First-principles data

r2SCAN meta-GGA gives cubic pyrochlore Sc2Ge2O7 a magnetic moment of 0.0 Bohr magnetons per atom.
r2SCAN+D4 gives Hg3AlOF7 in #156 a magnetic moment of 0.0 Bohr magnetons per atom.
r2SCAN+rVV10 predicts that ThBi in #225 has a magnetic moment of 0.0 Bohr magnetons per atom.
r2SCAN+rVV10 predicts that BaMgZnSn2 in P4/nmm has a magnetic moment of 0.0 Bohr magnetons per atom.
r2SCAN meta-GGA gives NbOCl3 in #40 a magnetic moment of 0.0 Bohr magnetons per atom.
DFT (PBEsol) predicts that C15 TaBe2 has a magnetic moment of 0.0 Bohr magnetons per atom.
r2SCAN+rVV10 predicts that Pb3HfSiS7 in P-1 has a magnetic moment of 0.0 Bohr magnetons per atom.
r2SCAN+rVV10 gives KSbBr4 in #15 a magnetic moment of 0.0 Bohr magnetons per atom.
r2SCAN+rVV10 gives Na2SnSe3 in #9 a magnetic moment of 0.0 Bohr magnetons per atom.
r2SCAN meta-GGA predicts that KLaS4 in #125 has a magnetic moment of 0.0 Bohr magnetons per atom.
r2SCAN+rVV10 predicts that CsInBr4 in Pnma has a magnetic moment of 0.0 Bohr magnetons per atom.
vdW-DF-cx gives K4InBr5 in #87 a magnetic moment of 0.0 Bohr magnetons per atom.
DFT (PBEsol) gives AuTlAs2 in #12 a magnetic moment of 0.0 Bohr magnetons per atom.
r2SCAN meta-GGA gives Ni3Si7 in #229 a magnetic moment of 0.0 Bohr magnetons per atom.
DFT (PBEsol) gives LiPd3H4 in #221 a magnetic moment of 0.0 Bohr magnetons per atom.
r2SCAN meta-GGA predicts that YCu in #221 has a magnetic moment of 0.0 Bohr magnetons per atom.
r2SCAN meta-GGA predicts that La3PH4S in #107 has a magnetic moment of 0.0 Bohr magnetons per atom.
r2SCAN meta-GGA predicts that Mg2Rh3Si in #166 has a magnetic moment of 0.0 Bohr magnetons per atom.
r2SCAN meta-GGA predicts that Cs2Au2Cd in #71 has a magnetic moment of 0.0 Bohr magnetons per atom.
r2SCAN meta-GGA gives NaCa2SbTe4 in #8 a magnetic moment of 0.0 Bohr magnetons per atom.
r2SCAN meta-GGA gives Ba3W2O9 in #166 a magnetic moment of 0.0 Bohr magnetons per atom.
r2SCAN+rVV10 predicts that TlGeH in P-3m1 has a magnetic moment of 0.0 Bohr magnetons per atom.
r2SCAN+D4 gives ScSbO3 in #148 a magnetic moment of 0.0 Bohr magnetons per atom.
r2SCAN meta-GGA predicts that YSi in #62 has a magnetic moment of 0.0 Bohr magnetons per atom.
DFT (PBEsol) gives Zr2Nb2MoAl in #63 a magnetic moment of 0.0 Bohr magnetons per atom.
r2SCAN meta-GGA gives TaSb in Pnma a magnetic moment of 0.0 Bohr magnetons per atom.
r2SCAN meta-GGA predicts that PbHfSe3 in #63 has a magnetic moment of 0.0 Bohr magnetons per atom.
DFT (PBEsol) gives Li2NiCuP2 in #115 a magnetic moment of 0.0 Bohr magnetons per atom.
r2SCAN meta-GGA predicts that Mg3Pt3Ge2Sb in #119 has a magnetic moment of 0.0 Bohr magnetons per atom.
r2SCAN meta-GGA gives Sc3B4S in R-3m a magnetic moment of 0.0 Bohr magnetons per atom.
DFT (PBEsol) gives Th3Ru in #63 a magnetic moment of 0.0 Bohr magnetons per atom.
r2SCAN meta-GGA predicts that KAgMg2F6 in I-42m has a magnetic moment of 0.0 Bohr magnetons per atom.